First-principles data

Compound; Space group; System; Functional; Remark; Result; lab value
the reaction Ti(CH3)Cl3* → Ti(CH3)Cl2* + Cl* on Al-terminated γ-TiAl(110) precovered with 6.6 C2H5 per nm²; -; 1.37 nm² cell; harmonic transition-state theory on rev-vdW-DF2; "this method missed its lab check on clean surfaces' barriers; the surface itself rearranges; an adsorbed state may be short-lived; the barrier may be far too high, as the path may not begin at the reactant's lowest pose; the layer rearranges into a higher form than its reference, and a lower one may exist; may include a further rebuilding of the surface; the barrier may be far too high, as the top wasn't joined to the reactant; no saddle, as the path falls straight to the products; may be too fast, as any rise to the separated fragments isn't counted"; "log₁₀ of the forward rate constant kf (s⁻¹) at 200 °C -8.7; log₁₀ of the forward rate constant kf (s⁻¹) at 300 °C -5.6; log₁₀ of the forward rate constant kf (s⁻¹) at 400 °C -3.4"; -
3C-carborundum; F-43m, #216; B atom occupying a Si lattice site; HSE06; not checked against measurements; trap level Et − Ev (−1/0) 0.35 eV; SiC (3C, F-43m): defect level above the valence band 350 meV (for B, acceptor, Si site)